Simulation summary

Crystal; Symmetry; Case; observed; Functional; Result
C8H12S4; P-1, #2; 3 GPa; -; B1WC; calculated smallest valence-to-conduction band gap at the same k-point 2.615 eV
PdAuIn4; P4/mmm, #123; -; -; r²SCAN; "lattice parameter a 4.574 Å; c-axis length 6.501 Å; crystal density 9.314 g/cm³; average nearest-neighbor distance 2.785 Å"
RbLiPtF6; P312, #149; -; -; PBEsol; volume 16.6 Å³/atom
Ca5S4Se; C2/m, #12; -; -; r²SCAN; volume 23.8 Å³/atom
Mg4RuCu3; P4/mmm, #123; -; -; PET-OMat-S (machine-learned potential); "elastic tensor component C44 57.44 GPa; VRH Poisson's ratio 0.326"
Al2SbP; I-42d, #122; 0.5 GPa; -; PBEsol; "strong optical absorption onset E_onset at 10 μm⁻¹ 2.235 eV; spectral reflectance at 589 nm 35.59 %; RI at 589 nm 3.921; optical constant k at λ = 589 nm 0.363; RI at 193 nm 0.978; optical constant k at λ = 193 nm 2.515"
PtSe2 (platinum(IV) selenide); P63/mmc, #194; -; PtSe2 (1T, P-3m1): band gap = 0.62 eV (film, bilayer, scanning tunneling spectroscopy); HSE12; calculated band gap Eg 0.00 eV
Zr2TiMoN4; P2/m, #10; under biaxial strain of -1.5% in the (100) plane; -; PET-MAD-S 1.6 (machine-learned potential); "ΔE vs. the undeformed cell 5.302 meV/atom; mean in-plane normal stress in the tension-positive convention -5.162 GPa"